Calculated properties

rev-vdW-DF2 predicts that a 4-atom Cu cluster on bare GaAs(110) (lowest form found, unreacted with the surface) (remark: the same calculation in r2SCAN+rVV10 missed its lab check; an atom lies within the surface; rests on an intact structure that is metastable against reacting with the surface) has a binding energy per atom against isolated adatoms (positive if bound) of 0.68 eV, an energy to detach one atom as an isolated adatom of 1.13 eV, an energy per atom relative to the bulk metal of 0.83 eV, a binding energy per atom against free atoms (positive if bound) of 2.76 eV and an energy to split into adsorbed clusters of 2 and 2 atoms of 0.43 eV.
DD-r2SCAN predicts that a pair made of H at an interstitial site and substitutional Sn in silicon (net magnetization 0 μB (q = +1), 1 μB (q = 0), metastable geometry for q = +1) (remark: one charge is never the lowest (negative U)) has a transition level above valence band (+1/0) of 0.05 eV and a transition level below conduction band (+1/0) of 1.10 eV.